DFT results

When RuCs₃O₃ (Cmcm) is calculated with r²SCAN+rVV10, the B/G is 2.73, the longitudinal sound velocity is 3.02 km s⁻¹, the transverse sound velocity is 1.50 km s⁻¹, the average elastic wave velocity v_m is 1.68 km s⁻¹, the Debye temp. is 171 K and the minimum lattice contribution to the thermal conductivity is 0.39 W/(m·K).